InScO3 in R32
functional: RPBE
remark: doubtful
hole mass (harmonic mean over directions): 1.484 m_e

bismuth sulfide, atomically thin sheet, +1% biaxial strain in its plane
functional: PBEsol+D3(BJ)
hole mass (harmonic mean over directions): 0.568 m_e
energy relative to the unstrained cell: 1.291 meV/atom
mean in-plane stress, positive in tension: 0.597 N/m

Cd2Sc2InGaO8 in C2/m, -3% biaxial strain in the (010) plane, other dimensions held
functional: WC
remark: doubtful
hole mass (harmonic mean over directions): 1.436 m_e

LaAgTi2O6 in P4/mmm, +2.4% biaxial strain in the (001) plane
functional: PBEsol+U
remark: doubtful
hole mass (harmonic mean over directions): 1.592 m_e

ordered GaAs0.75P0.25 in Cm, -1% biaxial strain in the (001) plane
functional: LDA
hole mass (harmonic mean over directions): 0.136 m_e
energy relative to the unstrained cell: 2.069 meV/atom
mean in-plane stress, positive in tension: -1.552 GPa

Ga6AlN7 in C2/m, +0.5% biaxial strain in the (100) plane
functional: GGA-PBE
remark: doubtful
hole mass (harmonic mean over directions): 0.832 m_e

Mg2GeSe6S, atomically thin sheet
functional: GGA-PBE
hole mass (harmonic mean over directions): 0.626 m_e

Ag3VO4 in C2/c, -1.5% biaxial strain in the (001) plane
functional: GGA-PBEsol
hole mass (harmonic mean over directions): 1.087 m_e
energy relative to the unstrained cell: 1.086 meV/atom
mean in-plane stress, positive in tension: -0.845 GPa

ordered Sc0.5Al0.5N in Cm
functional: r²SCAN
hole mass (harmonic mean over directions): 1.223 m_e

In3Al3P2As4 in Cm, +1.6% biaxial strain in the (010) plane, other dimensions held
functional: PBEsol+D3
hole mass (harmonic mean over directions): 0.149 m_e

KInP2S7 in C2
functional: optB88-vdW
remark: doubtful
hole mass (harmonic mean over directions): 1.117 m_e

YGaAl2N4 in Cm
functional: LDA
hole mass (harmonic mean over directions): 1.721 m_e

ordered In0.25Sc0.75N in P-6m2, +2.25% shear strain between [11-20] and [0001]
functional: r²SCAN+D3(BJ)
hole mass (harmonic mean over directions): 0.340 m_e
energy relative to the unstrained cell: 2.602 meV/atom
shear stress: 2.726 GPa

18R-ZnS in R3m, +0.5% uniaxial strain along [0001]
functional: GGA-PBEsol
hole mass (harmonic mean over directions): 0.419 m_e
energy relative to the unstrained cell: 0.148 meV/atom
uniaxial stress, positive in tension: 0.608 GPa
expt.: unstrained ZnS (phase not stated): hole mass 0.59 m_e

ordered ZnS0.75Te0.25 in Cm, -3% biaxial strain in the (001) plane
functional: GGA-PBEsol
remark: doubtful
hole mass (harmonic mean over directions): 0.320 m_e

Al3As2Sb in I-4m2
functional: r²SCAN+D3(BJ)
hole mass (harmonic mean over directions): 0.242 m_e